Simulation summary

Q: What does SOGGA give for ZrTiClF5 (space group I4mm) (remark: not the ground state; doubtful: it includes the strain energy of another functional's geometry)?
A: The alloy formation enthalpy from the Fm3̄m parent compounds ZrTiF₆ and ZrTiCl₆ is 29.84 meV/atom.